{"compound": "gaseous HiPr-amd", "system": "name: N,N'-diisopropylacetamidine", "method": "ωB97X-D3(BJ)", "minimum Hirshfeld charge on a single CH₃ group [e]": 0.00, "most positive Hirshfeld charge on a single CH₃ group [e]": 0.05, "Hirshfeld atomic charge of the C with no bonds to H [e]": 0.10, "Hirshfeld atomic charge of the N with no bonds to H [e]": -0.23, "minimum Hirshfeld charge on a single CH group [e]": 0.03, "most positive Hirshfeld charge on a single CH group [e]": 0.06}
{"compound": "low-density amorphous structure of InGaZnO₄ at 5.53 grams per cubic centimetre", "system": "In atom (bonded to 6 O; 2.79 Å from the defect) at an O vacancy holding one H (charge -1; as H on metal; the missing O was bonded to 2 In, 1 Ga and 1 Zn; nearest metals Zn at 1.9 Å, Ga at 2.0 Å, In at 2.6 Å, In at 2.8 Å and Ga at 3.2 Å)", "method": "r2SCAN meta-GGA", "remark": "not checked against measurements; a learned potential made the glass; metals trap two of the electrons, and in HSE06 such forms are almost never as stable as charge +1; without the cell's charged background, about 0.2 eV higher per unit of positive charge; with the core hole its sign may differ", "initial-state In 1s core-level binding energy shift relative to the In average in the defect-free film [eV]": 0.25, "initial-state In 1s core-level binding energy shift relative to the same atom in the defect-free structure [eV]": 0.07}
{"compound": "a free-standing (010) film of 2 cation layers cut from polar orthorhombic (Pca21) ZrO2", "system": "polar axis c, with 2 H2O taken up on each face per 27 Å² cell", "method": "one-shot HSE06 on r2SCAN+rVV10 orbitals and geometries", "remark": "the same calculation in r2SCAN+rVV10 missed its lab check; rough, as the bare film leaves this phase", "binding energy per adsorbed H₂O relative to the pristine film (negative for favorable binding) [eV]": -0.986}
{"compound": "amorphous In-Zn-O with In:Zn = 2:1", "system": "In atom (bonded to 5 O; 3.90 Å from the defect) at interstitial H (charge +1; as a hydroxyl; nearest metals Zn at 2.3 Å, In at 2.6 Å, In at 2.7 Å, In at 2.8 Å and In at 2.8 Å)", "method": "r2SCAN meta-GGA", "remark": "such values missed their lab check, which had only other elements; a learned potential made the glass", "QCC C_Q for In-115 [MHz]": -261, "EFG asymmetry parameter η": 0.14}
{"compound": "SiO2 on 4H-SiC(11-20)", "system": "C atom (bonded to 4 Si at 1.85 to 2.12 Å; 3.0 Å from the defect's centre; 5.2 Å into the 4H-SiC from the interface) at a C vacancy (charge -2; 3.8 Å into the 4H-SiC from the interface) in a stack", "method": "PBEsol ΔSCF on HSE06 geometries", "remark": "atoms' shifts narrowly missed their lab check; one small model of the interface", "C 1s XPS peak shift toward higher binding energy relative to the mean line inside defect-free 4H-SiC [eV]": -1.22, "initial-state term of the C 1s XPS chemical shift, measured from the mean peak position within the 4H-SiC of the defect-free model [eV]": -1.02, "final-state (FS) part of the carbon 1s photoemission line shift from the interior average of the 4H-SiC in the absence of the defect [eV]": -0.20}
{"compound": "reaction SiBr* → Br* + Si* on Si/Ti-terminated C54-TiSi2(131) (axes a < b < c)", "method": "rev-vdW-DF2", "remark": "not checked against measurements", "reaction energy with each species adsorbed separately [eV]": -1.38}
{"compound": "gas-phase dissociative electron attachment e⁻ + SiMe3(OPh) → SiMe2(OPh)⁻ + CH3", "method": "B2GP-PLYP-D3(BJ)//ωB97X-D3(BJ)", "remark": "not checked against measurements", "0 K thermochemical threshold energy [eV]": 2.63}
{"compound": "amorphous SiO₂ surface with an OH density of 4.1 nm⁻²", "system": "reaction [C2H3O2]* + Ru(EtCp)2 → EtCp* + [C2H3O2]Ru(EtCp) (Ru(EtCp)2 = bis(ethylcyclopentadienyl)ruthenium) at a full inhibitor layer of acetic acid (bound by AcOH + OH* → C2H3O2* + H2O; 3.4 per nm²), less one molecule per cell,, 1.45 nm² supercell, gas pressure 10 Pa", "method": "transition-state theory on rev-vdW-DF2//r2SCAN+rVV10", "remark": "not checked against measurements; from a constrained structure, not a true saddle; one patch of a glass that a learned potential made; the slab has a lower form; with estimated vibrations", "lg(r_net / s⁻¹) per site, competing pathways excluded, T = 150 °C": -31.4, "lg(r_net / s⁻¹) per site, competing pathways excluded, T = 250 °C": -26.0, "lg(r_net / s⁻¹) per site, competing pathways excluded, T = 350 °C": -22.3}
{"compound": "SiI(CH₃)₃/Cu(111)", "method": "rev-vdW-DF2", "remark": "this method missed its lab check", "adsorption energy E_ads (negative = bound) [eV]": -0.67, "ΔE_form (ref. CH₄(g), SiH₄(g), HI(g), H₂(g)) [eV]": -0.88}
{"compound": "cubic N1 Zr1", "space_group": "Fm3̄m, no. 225", "system": "Moᵢ", "method": "optB86b-vdW on r2SCAN geometries", "remark": "not checked against measurements", "E_sol(Mo) vs. bulk Mo [eV]": 9.65}
{"compound": "isolated Mo adatom on 1 ML pseudomorphic Ta/Mo(110)", "method": "transition-state theory on PBEsol with r2SCAN+rVV10's prefactor", "remark": "not checked against measurements; the added element's arrangement is assumed", "site-to-site jump frequency per path along the easiest direction at 25 °C [s⁻¹]": 8800, "site-to-site jump frequency per path along the easiest direction at 100 °C [s⁻¹]": 430000, "site-to-site jump frequency per path along the easiest direction at 250 °C [s⁻¹]": 3.7e+07, "site-to-site jump frequency per path along the easiest direction at 400 °C [s⁻¹]": 4.3e+08}
{"compound": "(B, La)-codoped w-AlN with B on 12.5% and La on 12.5% of cation sites", "system": "relaxed lattice parameters and positions (zero stress), one Al₃₆B₆La₆N₄₈ SQS, no configurational averaging", "method": "DFT (PBEsol)", "static dielectric constant perpendicular to c at fixed strain": 13.26, "low-frequency dielectric constant for E ∥ c, clamped cell": 14.69}
{"compound": "reaction Ru(cymene)(chd)* + O* → Ru(cymene)* + cyclo[CH(O)CH2CH2CHCHCH]* on Ru(0001)", "system": "chd: 1,3-cyclohexadiene, cymene: p-cymene", "method": "r2SCAN+rVV10//rev-vdW-DF2", "remark": "the same calculation in rev-vdW-DF2 missed its lab check; the path may rise further; the barrier may be too low, as DFT didn't follow the whole path; only an estimate, as no saddle converged", "activation energy E_a (reference: reactants adsorbed separately) [eV]": 3.25}
{"compound": "Si(OEt)4 adsorbed on bare Rh(111)", "system": "coverage 1.01 per nm², intact", "method": "rev-vdW-DF2", "remark": "the same calculation in r2SCAN+rVV10 missed its lab check", "adsorption energy (negative if bound) [eV]": -1.40}
{"compound": "surface obtained by adding 6.8 HF units per nm² to clean Si(100) with p(2×2) dimer buckling", "system": "recoil ejection of F from the surface, PKA: outermost F with 1 F–Si bond to the surface, E_PKA = 8.629 eV, direction: outward normal, cell: 1.18 nm², temperature: 0 K, one trajectory", "method": "r2SCAN molecular dynamics", "F restoring force (t = 75.25 fs) [eV/Å]": 0.30}
{"compound": "clean germanium (001) 2×1 surface under an equibiaxial in-plane strain of +1.5%", "system": "reaction SiH2Cl2(g) → SiH2Cl* + Cl* (dissociative adsorption; the two halves go to facing atoms of two dimer rows) at whichever two nearby dimer atoms give the lowest path (bare Ge and bare Ge), 2.64 nm² supercell", "method": "rev-vdW-DF2//r2SCAN+rVV10", "remark": "not checked against measurements", "adsorption energy before reaction (negative if bound) [eV]": -0.45, "energy of reaction, from isolated reactants to product [eV]": -0.98, "best-site reaction energy, separated reactants to product (best of the sites found) [eV]": -1.27}
{"compound": "AlMe2Cl adsorbed on GaN(0001), with OH on three in four of the top Ga atoms and H2O on the rest", "system": "molecularly adsorbed at 0.95 per nm²", "method": "r2SCAN+rVV10", "remark": "not checked against measurements; the slab has an unscreened polarization field; the surface is metastable, as it has a lower form", "E_ads (vs. ½ [AlMe2Cl]2) [eV]": -1.03}
{"compound": "monoclinic ordered In₀.₁₂₅Al₀.₈₇₅N", "space_group": "Cm, no. 8", "system": "Niᵢ, chemically ordered alloy", "method": "r2SCAN meta-GGA", "remark": "a lower state may be missing", "number of unpaired electrons per defect of charge +2": 2, "number of unpaired electrons per defect of charge +1": 1, "number of unpaired electrons per defect of charge 0": 0.0, "m_loc(Ni), q = +2, PAW-sphere projection [μ_B]": 1.41, "m_loc(Ni), q = +1, PAW-sphere projection [μ_B]": 0.82}
{"compound": "InF3(01-12)", "system": "ligand transfer F* + HCl → Cl* + HF, which hands Cl to a top In atom (originally bonded to 6 F), 1.17 nm² cell", "method": "ωB97M-V//r2SCAN+rVV10", "remark": "r2SCAN+rVV10 missed its lab check on barriers", "intrinsic activation energy (relative to the adsorbed reactant) [eV]": 0.11, "E_TS − E_separated reactants [eV]": -0.23, "reverse reaction barrier with the products still adsorbed [eV]": 0.70, "overall activation energy with desorption included, taken as the largest climb from any state to a later one [eV]": 0.60}
{"compound": "cyclic surface species cyclo[CH(SiH₂)CHCHCHCH] on the mixed cobalt/silicon-terminated CoSi₂(110) face", "method": "rev-vdW-DF2", "shortest Si–Co bond length between adsorbate and surface [Å]": 2.30, "shortest bond from adsorbate Si to surface Si [Å]": 2.34, "shortest H–Co bond length between adsorbate and surface [Å]": 1.59, "shortest C–Si bond length between adsorbate and surface [Å]": 1.94, "length of the longest Si-H bond within the adsorbed species [Å]": 1.68, "Si-C bond length of the adsorbed species [Å]": 1.91}
{"compound": "the aqueous reaction SiF2(NHSiH3)2 + H2O → SiH3(NH2) + SiF2(OH)(NHSiH3)", "system": "undissociated molecules at 1 mol/L in pure water, no explicit solvent", "method": "DLPNO-CCSD(T)/CBS//B3LYP-D4 plus ωB97M-V/SMD solvation", "remark": "checked against only a few measurements", "reaction Gibbs energy Δ_rG at 25 °C [kJ/mol]": -32.8}
{"compound": "pristine α-Al₂O₃(0001)", "system": "band of the rock of CH3 bonded to N (the 3rd highest in wavenumber of 3 such; 2 modes per cell) at the reacting site after the step SiMe3(NMe2) → SiMe3* + NMe2*, 1.4 nm² surface cell", "method": "DFT (PBEsol)", "remark": "not checked against measurements; the product may have lower forms", "IR intensity per cell with the field normal to the surface [km/mol]": 0.0}
{"compound": "F_O in amorphous In-Ga-Zn-O (In:Ga:Zn = 3:2:1)", "system": "oxygen position formerly bound to gallium (1.84 Å) and indium (2.08, 2.11 Å), electron chemical potential at the CBM, atomic references ½F₂ and ½O₂", "method": "HSE06 hybrid DFT", "remark": "a learned potential made the glass; not checked against measurements; one site in one model", "defect formation energy, q = +1 [eV]": -1.11}
{"compound": "gaseous Co(CO)(NO)(PH3)", "system": "name: carbonyl(nitrosyl)(phosphine)cobalt", "method": "ωB97X-D3(BJ)", "vibrational zero-point energy [eV]": 1.159}